Calculated properties

Zn2Mo3O8 (space group P63mc) by revPBE+D3 → a 5.777 Å, cell length c 9.942 Å [experiment: a = 5.775, c = 9.915 Å (hexagonal)]